DFT (PBEsol) predicts that beta-quartz germanium dioxide has a lowest optical phonon at the zone centre (negative if imaginary) of -110.9 cm⁻¹.